Simulation summary

Task: estimate the r2SCAN result for NbWRe (Cmme) (2 + 2 superlattice).
Answer: average distance from Nb to its 8 nearest neighbors 2.773 angstrom